DFT results

At the r2SCAN level, an O vacancy holding one H (charge 0; as H on metal; the missing O was bonded to 2 Ga and 1 Zn; nearest metals Ga at 1.8 Å, Zn at 2.0 Å, Ga at 2.4 Å, Zn at 2.5 Å and Zn at 3.1 Å) in non-crystalline In–Ga–Zn oxide with [In]:[Ga]:[Zn] = 1:3:6 (remark: not checked against measurements; a learned potential made the glass; it may ionize in a larger cell; this form is never the stable one in HSE06) shows a standard deviation of the whole ESR pattern from In, Ga and H hyperfine splittings of 41.1 mT, a standard deviation of the whole ESR pattern from In, Ga and H hyperfine splittings (without the nucleus that adds most) of 3.7 mT and a participation ratio of the spin (as a share of a cell of about 150 atoms) of 0.055.
At the LAK on r²SCAN geometries level, an O vacancy (charge +1; the missing O was bonded to 2 In and 1 Ga; nearest metals Ga at 1.9 Å, In at 2.7 Å, Ga at 3.0 Å, Ga at 3.2 Å and In at 3.2 Å) in amorphous indium gallium oxide with an atomic In:Ga ratio of 1:2 (remark: not checked against measurements; a learned potential made the glass; it may ionize in a larger cell; this form is never the stable one in HSE06) shows a standard deviation of the whole ESR pattern from In, Ga and H hyperfine splittings of 163.3 mT, a standard deviation of the whole ESR pattern from In, Ga and H hyperfine splittings (without the nucleus that adds most) of 19.1 mT and a participation ratio of the spin (as a share of a cell of about 180 atoms) of 0.021.
According to LAK on r²SCAN geometries, an O vacancy holding one H (charge 0; as H on metal; the missing O was bonded to 4 In; nearest metals In at 2.1 Å, In at 2.1 Å, In at 2.6 Å, In at 2.6 Å and In at 2.9 Å) in non-crystalline In–Ga–Zn oxide with [In]:[Ga]:[Zn] = 3:1:1 (remark: not checked against measurements; a learned potential made the glass; it may ionize in a larger cell; this form is never the stable one in HSE06) has a standard deviation of the whole ESR pattern from In, Ga and H hyperfine splittings of 478.2 mT, a standard deviation of the whole ESR pattern from In, Ga and H hyperfine splittings (without the nucleus that adds most) of 54.0 mT and a participation ratio of the spin (as a share of a cell of about 170 atoms) of 0.037.
According to HSE06 on r²SCAN geometries, an O vacancy (charge +1; the missing O was bonded to 1 In, 1 Ga and 1 Zn; nearest metals In at 2.3 Å, Zn at 2.6 Å, Zn at 2.8 Å, Ga at 2.9 Å and In at 3.1 Å) in low-density amorphous InGaZnO4 (5.24 g/cm³) (remark: not checked against measurements; a learned potential made the glass; it may ionize in a larger cell; this form is never the stable one in HSE06) has a standard deviation of the whole ESR pattern from In, Ga and H hyperfine splittings of 605.7 mT, a standard deviation of the whole ESR pattern from In, Ga and H hyperfine splittings (without the nucleus that adds most) of 19.5 mT and a participation ratio of the spin (as a share of a cell of about 170 atoms) of 0.026.
According to r2SCAN, an O vacancy (charge +1; the missing O was bonded to 1 Ga and 3 Zn; nearest metals Zn at 1.8 Å, Zn at 1.8 Å, Zn at 2.1 Å, Ga at 2.7 Å and In at 3.5 Å) in non-crystalline In–Ga–Zn oxide with [In]:[Ga]:[Zn] = 1:2:1 (remark: not checked against measurements; a learned potential made the glass; it may ionize in a larger cell; this form is never the stable one in HSE06) has a standard deviation of the whole ESR pattern from In, Ga and H hyperfine splittings of 24.6 mT, a standard deviation of the whole ESR pattern from In, Ga and H hyperfine splittings (without the nucleus that adds most) of 19.4 mT and a participation ratio of the spin (as a share of a cell of about 170 atoms) of 0.069.
At the r2SCAN level, an O vacancy holding two H (charge +1; as H2; the missing O was bonded to 2 In, 1 Ga and 1 Zn; nearest metals Ga at 2.0 Å, Zn at 2.6 Å, In at 2.8 Å, In at 3.1 Å and In at 3.6 Å) in non-crystalline In–Ga–Zn oxide with [In]:[Ga]:[Zn] = 3:2:1 (remark: not checked against measurements; a learned potential made the glass; it may ionize in a larger cell; this form is never the stable one in HSE06) shows a standard deviation of the whole ESR pattern from In, Ga and H hyperfine splittings of 120.0 mT, a standard deviation of the whole ESR pattern from In, Ga and H hyperfine splittings (without the nucleus that adds most) of 52.4 mT and a participation ratio of the spin (as a share of a cell of about 170 atoms) of 0.025.
According to r2SCAN, an O vacancy (charge +1; the missing O was bonded to 2 Ga and 2 Zn; nearest metals Zn at 1.4 Å, Ga at 1.8 Å, Zn at 2.3 Å, Ga at 2.3 Å and Ga at 3.4 Å) in non-crystalline In–Ga–Zn oxide with [In]:[Ga]:[Zn] = 1:3:2 (remark: not checked against measurements; a learned potential made the glass; this form is never the stable one in HSE06) has a standard deviation of the whole ESR pattern from In, Ga and H hyperfine splittings of 90.2 mT, a standard deviation of the whole ESR pattern from In, Ga and H hyperfine splittings (without the nucleus that adds most) of 6.9 mT and a participation ratio of the spin (as a share of a cell of about 170 atoms) of 0.039.
According to HSE06 on r²SCAN geometries, an O vacancy holding one H (charge 0; as H on metal; the missing O was bonded to 3 In; nearest metals In at 1.6 Å, In at 2.1 Å, In at 2.4 Å, In at 3.1 Å and In at 3.8 Å) in non-crystalline In2O3 (remark: not checked against measurements; a learned potential made the glass; this form is never the stable one in HSE06) has a standard deviation of the whole ESR pattern from In, Ga and H hyperfine splittings of 224.5 mT, a standard deviation of the whole ESR pattern from In, Ga and H hyperfine splittings (without the nucleus that adds most) of 140.2 mT and a participation ratio of the spin (as a share of a cell of about 180 atoms) of 0.054.